Crystal & Symmetry & Functional & γ_surf [J/m^2] \\
\hline
(21-30)-oriented NiAs-type PtSn surface & - & r2SCAN & 1.12 \\
(111)-oriented Hf₂MoIr surface & Fm-3m & r2SCAN & 2.76 \\